Simulation summary

At the DFT-PBE level, Cs$_{2}$FeAlO$_{4}$ in Pmn2$_{1}$ shows an E$_{f}$ of -1.93 eV/atom.

According to DFT-r2SCAN, Li$_{7}$Si$_{2}$O$_{6}$(AsO$_{4}$) in Pmn2$_{1}$ has an E$_{f}$ of -2.47 eV/atom.

According to DFT-PBE, Ca$_{3}$La$_{2}$Ir$_{3}$O$_{12}$ in P-62m has an E$_{f}$ of -2.11 eV/atom.

According to r²SCAN+rVV10, NbTeSCl$_{2}$ in Cm has an E$_{f}$ of -1.10 eV/atom.

According to r²SCAN+rVV10, 2H-LaBr2 in P63/mmc has an E$_{f}$ of -2.06 eV/atom.

According to r²SCAN+U, FeVMoO7 in Pmn21 has an E$_{f}$ of -1.98 eV/atom.

According to DFT-r2SCAN, La$_{4}$Pt$_{2}$CdAs$_{3}$ in P3m1 has an E$_{f}$ of -1.36 eV/atom.

According to r²SCAN+rVV10, Mn$_{3}$CrS$_{4}$ in I222 has an E$_{f}$ of -0.96 eV/atom.

According to r²SCAN+U, MnTcO$_{3}$ in R-3 has an E$_{f}$ of -1.82 eV/atom.

At the r²SCAN+rVV10 level, Zr$_{3}$N$_{3}$SCl in R-3m shows an E$_{f}$ of -2.09 eV/atom.

At the r²SCAN+rVV10 level, B4SeS3 in Pm shows an E$_{f}$ of -0.41 eV/atom.

At the DFT-r2SCAN level, Rb$_{2}$HgTe in Fm-3m shows an E$_{f}$ of -0.91 eV/atom.

According to r²SCAN+rVV10, CdAl$_{2}$HfS$_{6}$ in P-3m1 has an E$_{f}$ of -1.28 eV/atom.

According to DFT-r2SCAN, Ba$_{4}$Cu$_{3}$FeO$_{8}$ in P4$_{2}$/mmc has an E$_{f}$ of -1.99 eV/atom.

At the DFT-PBEsol level, NaScF4 in P3 shows an E$_{f}$ of -3.52 eV/atom.

According to r²SCANh, Ca$_{2}$RuH$_{4}$ in I4/mmm has an E$_{f}$ of -0.59 eV/atom.

At the DFT-PBE level, Fe2ErSi2 in I4/mmm (non-spin-polarized) shows an E$_{f}$ of -0.68 eV/atom.

At the r²SCAN+U+rVV10 level, AgFeOBr2 in Pca21 shows an E$_{f}$ of -0.82 eV/atom.

At the r²SCAN+rVV10 level, TiFe$_{7}$Si$_{2}$ in R-3m shows an E$_{f}$ of -0.26 eV/atom.

According to DFT-r2SCAN, Cs$_{2}$LuInCl$_{6}$ in Fm-3m has an E$_{f}$ of -2.18 eV/atom.

At the r²SCAN+U level, K$_{3}$Zn$_{2}$MnF$_{9}$ in P4/mmm shows an E$_{f}$ of -2.91 eV/atom.

According to DFT-r2SCAN, CaMgBeP$_{2}$ in P3m1 has an E$_{f}$ of -0.90 eV/atom.

At the r²SCAN+D4 level, C2H6O4N2S in C2 (no spin) shows an E$_{f}$ of -0.61 eV/atom.

At the DFT-r2SCAN level, Lu$_{3}$S$_{4}$ in Cmmm shows an E$_{f}$ of -2.28 eV/atom.